DFT-HSE06 predicts that Cs$_2$RbIrO$_4$ in I$\bar{4}$m2 has a theoretical E$_g$^dir of 1.79 eV.

r2SCAN+rVV10 predicts that Rb$_3$CdBr$_5$ in I4/mcm has a theoretical E$_g$^dir of 3.52 eV.

DFT-HSE06 predicts that Cs2LaPrS4 in P2/m (remark: 4f levels left out) has a theoretical E$_g$^dir of 3.15 eV.

DFT-HSE06 gives RbAgRuBr$_6$ in C2 a theoretical E$_g$^dir of 1.31 eV.

DFT-HSE06 predicts that K$_3$NdDy$_2$Se$_6$ in C2/m (remark: 4f levels left out) has a theoretical E$_g$^dir of 3.17 eV.

DFT-r2SCAN predicts that Rb$_2$U$_3$PuO$_{12}$ in R$\bar{3}$m has a theoretical E$_g$^dir of 1.13 eV and a theoretical fundamental gap including spin–orbit effects of 0.80 eV.

DFT-HSE06 gives K$_3$Ag$_3$Ta$_2$S$_8$ in C2/c a theoretical E$_g$^dir of 3.21 eV, a theoretical fundamental gap including spin–orbit effects of 3.19 eV and a theoretical smallest same-k valence-to-conduction gap with SOC of 3.20 eV.

DFT-HSE06 gives Mn$_2$VO$_5$ in C2/c a theoretical E$_g$^dir of 1.96 eV.

DFT-HSE06 gives La$_6$SnO$_{12}$ in P$\bar{1}$ a theoretical E$_g$^dir of 0.24 eV.

DFT-HSE06 predicts that Sr$_2$AuP in R$\bar{3}$m has a theoretical E$_g$^dir of 0.96 eV, a theoretical fundamental gap including spin–orbit effects of 0.72 eV and a theoretical smallest same-k valence-to-conduction gap with SOC of 0.89 eV.

DFT-HSE06 gives K$_3$HfS$_3$ in C2/m a theoretical E$_g$^dir of 1.00 eV, a theoretical fundamental gap including spin–orbit effects of 0.78 eV and a theoretical smallest same-k valence-to-conduction gap with SOC of 1.00 eV.

DFT-HSE06 predicts that KGe$_2$Se$_4$ in Cm has a theoretical E$_g$^dir of 2.48 eV and a theoretical fundamental gap including spin–orbit effects of 2.20 eV.